orthorhombic SiCO4 in #20, -3.6% uniaxial strain along [001]; PBE+D3; computed Eg^dir: 6.548 eV
HfZrSi2O8 in P422; SevenNet-l3i5 (machine-learned potential); formation energy from the elements: -3.00 eV per atom
monoclinic Au-Cu-In compound AuCu3In4 in #10; PBE; density of states within about 0.2 eV of the Fermi energy: 0.445 states/eV per atom
AlInMnNi in P4/mmm, +1% biaxial strain in the (001) plane; PBEsol; cell volume per atom: 14.0 A^3/atom
PdCdGa4Bi4 in C222, at 4.5 GPa; BLYP; density of states within about 0.2 eV of the Fermi energy: 0.478 states/eV per atom
hcp Ru, -0.5% biaxial strain in the (0001) plane; PET-OMat-S (machine-learned potential); energy relative to the unstrained structure: 1.381 meV atom⁻¹; average in-plane stress (σxx + σyy)/2 (tensile > 0): -3.224 GPa
B3 AlP; GW (G₀W₀@PBE); computed Eg^dir: 4.117 eV; vs expt.: smallest direct gap = 3.6 eV (298 K, at zone centre)
trigonal SnGe2Te3 in #164, -2% biaxial strain in the (0001) plane; PBEsol; lattice parameter a: 4.167 Å; lattice parameter c: 10.66 Å; crystal density: 6.700 g cm⁻³; mean nearest-neighbour (NN) spacing: 2.963 Å; minimum first-shell coordination distance d_min of Sn: 3.102 Å; maximum first-shell Sn–neighbour separation r_max: 3.102 Å